First-principles data

Within r2SCAN+rVV10, tribarium dinitride (space group P3̄m1) is found to have a R(450 nm) of 24 %, a R(550 nm) of 20 %, a R(633 nm) of 24 % and a R(650 nm) of 26 %.

carbon (space group R3̄m) was studied in r2SCAN+rVV10, where its density equals 2.22 g/cm3. As measured, C (pyrolytic carbon) has a density of 2.2 g/cm³ (pyrolytic carbon, high-temperature CVD).